Computed values

| Formula | Symmetry | Method | Atomic volume [Å3/atom] |
|---|---|---|---|
| ZrBeC | P-6m2 | r2SCAN meta-GGA | 10 |
| La3InB | Pm-3m | r²SCAN+rVV10 | 30 |
| ScNbGaC | P-3m1 | r2SCAN meta-GGA | 16 |
| GaGeSe | P-3m1 | optB86b-vdW | 25 |
| Li2Pt2CuZn | P-6m2 | GGA-PBEsol | 13 |
| NaAuS2 | P4/mbm | r2SCAN meta-GGA | 22 |
| LiMgCd | P3m1 | r2SCAN meta-GGA | 20 |
| BaPd2H3 | Cmmm | r2SCAN meta-GGA | 15 |